DFT results

P42/nmc-phase Hf0.5Zr0.5O2 whose cation sites are 12.5% Ta and whose anion sites are 6.25% N, stress-free, one quasi-random Hf14Zr14Ta4O60N4 cell by r2SCAN+rVV10 (remark: the tetragonal cell is distorted, and is tetragonal only on average; the atoms moved further after the cell was relaxed, which leaves some stress) => average Bader charge of Ta 2.90 e, average Bader charge of Hf 2.72 e, average Bader charge of Zr 2.69 e, average Bader charge of O -1.35 e, average Bader charge of N -1.63 e